crystal; case; method; remark; apparent reaction barrier measured from the isolated neutral dangling bond and gaseous HF [eV]; formation energy of the final state from the neutral dangling bond and gas-phase HF [eV]
Si_2O≡Si• center near the interface in model 2 of HfO₂/SiO₂ on Si(001); 0.5 Å into the Si from interface 1, the upper (001) face of Si against SiO2, total charge 0, reaction: Si• + HF → Si-F + H; HSE06 hybrid DFT; "one path at one site in one model; the released atom ends up bonded, not free; an end point may not be fully relaxed; not checked against measurements"; 0.79; -2.18